Calculated properties

Within rev-vdW-DF2, BHN(C(CH₃)(NCH₃))(CH₃) adsorbed at the (101̄5) facet of Ru (remark: a bond is so stretched that an adsorbate may be little more than its pieces) is found to have a shortest bond from adsorbate B to surface Ru of 2.21 Å, a shortest bond from adsorbate H to surface Ru of 1.81 Å, a shortest bond from adsorbate N to surface Ru of 2.06 Å, a B-N bond length within the adsorbate of 1.51 Å, a longest N-C bond length within the adsorbate of 1.47 Å and a C-C bond length within the adsorbate of 1.50 Å.